DFT results

Q: What does HSE06 on r2SCAN geometries give for an In atom (bonded to 5 O at 2.10 to 2.18 Å) in low-density non-crystalline InGaZnO₄ (mass density 4.75 g/cm³) (sample 6, generated by quenching, no defect introduced) (remark: such values missed their lab check, which had only other elements; a learned potential made the glass)?
A: The quadrupole coupling C_Q of ¹¹⁵In is 257 MHz.